First-principles data

compound, symmetry, system, functional, remark, result, experiment
CdBe4S3Te2, Imm2, +2.25% shear strain between [001] and [100], HLE16, doubtful, electron effective mass 0.50 m0, -
MnFeCo2Pt4, Pmm2, -, DFT-r2SCAN, -, N(E) within ~0.2 eV of E_F 0.547 states/eV per atom; degree of spin polarisation around E_F -38.97 %; maximum local spin moment 3.887 μ_B, -
CoPt12Rh3, P4/mmm, -, MACE-MPA-0 (machine-learned potential), -, bulk modulus 249 GPa, -
ZrNbNi2Si4, P4mm, -, DFT-PBEsol, -, N(E) within ~0.2 eV of E_F 0.708 states/eV per atom, -
Mg2Cu, P4/mmm, -, EAM (force field), -, E − E(P-3m1) 299.3 meV/atom, -
YFe2C2, I4/mmm, -, optPBE-vdW, -, E_form -0.3 eV per atom, -
CdHgOTe, P-4, +0.75% biaxial strain in the (001) plane, DFT-r2SCAN, -, elastic strain energy 0.239 meV/atom; avg. in-plane stress (+ = tension) 0.232 GPa, -
In3Se4, R-3m, -1.2% uniaxial strain along [1-100], HSE06+D3(BJ), -, calculated bandgap 0.0 eV, "In3Se4 (phase not stated): optical gap 0.55 eV (approximate, self-doped n-type)"